Computed values

formula & system & method & remark & radial distance R of the 2 nearest C atoms from Cu [Å] & Cu–C distance (3rd to 4th nearest C atoms) [Å] & Cu–C distance (5th nearest C atom) [Å] & Cu–C distance (6th nearest C atom) [Å] \\
\hline
diamond (carbon) & Cu interstitial, neutral, 1 unpaired electron & DFT-r2SCAN & rough, as its electronic state depends on the k-points & 1.69 & 1.76 & 1.85 & 1.86 \\